DFT results

r2SCAN meta-GGA gives Sb3B5As8 [Pm, No. 6] a volume of 21.0 Å³ per atom.
DFT (PBE) predicts that scandium tantalate [P21/c, No. 14] has a volume of 12.0 Å³ per atom.